Simulation summary

Q: What does DFT (r2SCAN) give for PtSi2As2 (#9)?
A: The magnetic moment is 0.0 μB per atom.